r2SCAN+rVV10 gives tetragonal SrSnSb₂ (P4/mmm) a solar absorptance of a flat surface of 21 %, a Q_LSP (−ε′/ε″) at 633 nm of 1.27, a R at 633 nm of 79 %, a visible light transmission (VLT) at 10 nm film thickness of 24 % and a reflectance difference between polarizations at 633 nm of 6 points.
r²SCAN predicts that cubic BaSn (Pm3̄m) has a solar absorptance of a flat surface of 37 %, a Q_LSP (−ε′/ε″) at 532 nm of 0.42, a R at 532 nm of 46 %, a visible light transmission (VLT) at 10 nm film thickness of 51 % and a reflectance difference between polarizations at 532 nm of 0 points.
r²SCAN gives cubic MgPd₂Tl (Fm3̄m) a solar absorptance of a flat surface of 27 %, a Q_LSP (−ε′/ε″) at 633 nm of 1.63, a R at 633 nm of 71 % and a visible light transmission (VLT) at 10 nm film thickness of 59 %.
r²SCAN predicts that ZrGeSb (Pnma) has a solar absorptance of a flat surface of 50 %, a Q_LSP (−ε′/ε″) at 633 nm of 0.00 and a R at 633 nm of 44 %.
r²SCAN gives LuCuAl (P-62m) a solar absorptance of a flat surface of 40 %, a Q_LSP (−ε′/ε″) at 532 nm of 0.05, a R at 532 nm of 53 % and a visible light transmission (VLT) at 10 nm film thickness of 25 %.
r2SCAN+rVV10 gives trigonal Na₃NiGaSi (P3̄m1) a solar absorptance of a flat surface of 26 %, a Q_LSP (−ε′/ε″) at 555 nm of 1.25, a R at 555 nm of 61 %, a visible light transmission (VLT) at 10 nm film thickness of 66 %, a reflectance difference between polarizations at 555 nm of 0 points and a plasma frequency anisotropy ωp,mid/ωp,max along the principal axes of 1.
r²SCAN predicts that orthorhombic Rb₂Bi₂O₅ (Pbam) has a solar absorptance of a flat surface of 68 %, a Q_LSP (−ε′/ε″) at 633 nm of 0.00, a R at 633 nm of 17 %, a visible light transmission (VLT) at 10 nm film thickness of 81 %, a reflectance difference between polarizations at 633 nm of 18 points and a plasma frequency anisotropy ωp,mid/ωp,max along the principal axes of 0.51.
r2SCAN+rVV10 predicts that Sr2C6P (P-6m2) has a solar absorptance of a flat surface of 61 %, a Q_LSP (−ε′/ε″) at 633 nm of 0.00, a R at 633 nm of 21 %, a visible light transmission (VLT) at 10 nm film thickness of 72 %, a reflectance difference between polarizations at 633 nm of 7 points and a plasma frequency anisotropy ωp,mid/ωp,max along the principal axes of 1.
r²SCAN predicts that trigonal Ni₃Al₂Si₄ (P3̄m1) has a solar absorptance of a flat surface of 43 %, a Q_LSP (−ε′/ε″) at 633 nm of 0.00, a R at 633 nm of 27 %, a visible light transmission (VLT) at 10 nm film thickness of 44 %, a reflectance difference between polarizations at 633 nm of 2 points and a plasma frequency anisotropy ωp,mid/ωp,max along the principal axes of 1.
r²SCAN predicts that tetragonal MgHgIn (P4mm) has a solar absorptance of a flat surface of 10 %, a Q_LSP (−ε′/ε″) at 250 nm of 3.77, a R at 250 nm of 83 %, a visible light transmission (VLT) at 10 nm film thickness of 19 % and a reflectance difference between polarizations at 250 nm of 0 points.
r²SCAN predicts that rhombohedral PdCu₄Al₂ (R3̄m) has a solar absorptance of a flat surface of 22 %, a Q_LSP (−ε′/ε″) at 800 nm of 7.11, a R at 800 nm of 95 %, a visible light transmission (VLT) at 10 nm film thickness of 65 %, a reflectance difference between polarizations at 800 nm of 2 points and a plasma frequency anisotropy ωp,mid/ωp,max along the principal axes of 1.
r²SCAN predicts that hexagonal Lu₃Pd₂CuAl₃ (P6̄2m) has a solar absorptance of a flat surface of 38 %, a Q_LSP (−ε′/ε″) at 532 nm of 0.18, a R at 532 nm of 56 % and a visible light transmission (VLT) at 10 nm film thickness of 25 %.